{"compound": "Cl substituting for S in free-standing monolayer 2H-MoS₂", "method": "HSE06 hybrid DFT", "remark": "such sites, shapes and spins missed their lab check", "shortest Cl–Mo interatomic distance at charge -1 [Å]": 2.50, "Bader charge on Cl (q = -1) [e]": -0.59}